Computed values

formula, case, functional, newly formed N-Si bond length in the product [Å]
Si(100)-(2×1):Cl with one Cl per dimer atom, "reaction Cl* + aniline → NHPh* + HCl, A = 1.18 nm² per cell", r2SCAN+rVV10, 1.72